Calculated properties

the reaction MoHCp2* → MoCp2* + H* on Si-terminated Mo5Si3(110); rev-vdW-DF2 (remark: this method missed its lab check); activation barrier from the adsorbed reactant: 0.60 eV
thermal ALD of TiAl on Al-terminated γ-TiAl(110) from TiCl4, then Al(N(CH3)2)3, then H2, doses: 10 Pa for 2 s then 100 Pa for 10 s then 100 Pa for 10 s, with 5 s purges; a mean-field microkinetic model on optB88-vdW//rev-vdW-DF2 (worse than guessing on published processes) (remark: this model missed its lab check; saturation is unsure, as dense layers rebuild the surface; no growth of TiAl, with solid TiC favoured; that may be false, as this functional puts deposition too far uphill; not yet steady); net Al growth per cycle (300 °C): -0.069 atoms/nm²